{"formula": "Ta3HfC2", "sg": "No. 194", "xc": "PBEsol", "volume [Å³/atom]": 14.1}
{"formula": "HfZr4TiN6", "sg": "No. 6", "xc": "PBEsol", "formation energy from the elements [eV atom⁻¹]": -1.95}
{"formula": "NbMo2N3", "sg": "No. 187", "xc": "SCAN", "remark": "doubtful: it includes the strain energy of another functional's geometry", "energy per atom referenced to the P-3m1 atomic arrangement [meV per atom]": 2.575}
{"formula": "Ge3Si5", "sg": "No. 35", "case": "pressure: 6 GPa", "xc": "GFN1-xTB (tight binding)", "minimum optical phonon frequency ω_min at the Γ point (imaginary modes negative) [cm-1]": 49.87}
{"formula": "WMoO6", "sg": "P21/m", "xc": "rev-vdW-DF2", "cell parameter a [angstrom]": 3.840, "lattice parameter b [angstrom]": 3.738, "cell length c [angstrom]": 14.21, "theoretical density [g/cm³]": 6.122, "average nearest-neighbor distance ⟨dNN⟩ [angstrom]": 1.788, "lattice parameter β (conventional cell) [degrees]": 91.66}
{"formula": "CdCuO2", "sg": "P-4m2", "xc": "PBE", "remark": "without LO-TO splitting", "highest Γ-point phonon frequency [cm-1]": 541}
{"formula": "WV2MoO10", "case": "two-dimensional crystal, biaxial in-plane strain ε = -0.5%", "xc": "PBE", "conduction band minimum below the vacuum level [eV]": 5.45}
{"formula": "W2MoO9", "sg": "Cmmm", "xc": "PBE0@PBE", "computed E_gap [eV]": 2.45}
{"formula": "InGa3TeSe3", "sg": "No. 156", "xc": "PET-OMAD-S+D3(BJ) (machine-learned potential)", "minimum optical phonon frequency ω_min at the Γ point (imaginary modes negative) [cm-1]": 22.63}
{"formula": "WMo2N3", "sg": "No. 12", "case": "C2/m chemical order, 33% hetero-pairs", "xc": "PET-OMAD-S (machine-learned potential)", "ΔE relative to the C2/m ordered structure (50% unlike pairs) [meV per atom]": 0.623}
{"formula": "BC8 tin", "xc": "r²SCAN", "DOS within ~0.2 eV of EF [states/eV per atom]": 0.218, "energy difference ΔE with respect to the P63/mmc phase [meV per atom]": 82.64}
{"formula": "WMoN2", "sg": "No. 25", "xc": "PBE", "volume [Å³/atom]": 10.3}
{"formula": "Ti2CN", "sg": "No. 166", "case": "in the unit cell of Hf2CN", "xc": "PBE", "DOS within ~0.2 eV of EF [states/eV per atom]": 0.452, "average Fermi velocity [10⁵ m/s]": 4.604}
{"formula": "InB2N3", "case": "two-dimensional crystal, uniaxial ΔL/L0 = +3% along the in-plane direction orthogonal to a shortest lattice vector", "xc": "LAK", "computed Eg (direct) [eV]": 3.459}
{"formula": "calcium nitride fluoride", "sg": "No. 164", "xc": "SevenNet-0 (machine-learned potential)", "elastic tensor component C11 [GPa]": 140.1, "elastic tensor component C12 [GPa]": 55.19, "elastic tensor component C13 [GPa]": 15.40, "elastic tensor component C33 [GPa]": 157.8, "elastic tensor component C44 [GPa]": 1.99}
{"formula": "HfZrTi2NbN5", "sg": "No. 44", "case": "[010] axis strained by +2%, remaining dimensions unchanged", "xc": "PET-OMAD-S (machine-learned potential)", "energy difference ΔE with respect to the unstrained lattice [meV per atom]": 7.062, "uniaxial stress (tension positive) [GPa]": 10.14}